Simulation summary

B1 tantalum monocarbide, W substituting for Ta (WTa), 1/16 substitution
functional: GGA-PBE
a-axis length: 4.472 Å
average bond length at the dopant site (6 nearest neighbors): 2.229 Å
relative change in mean atomic volume: -0.453 %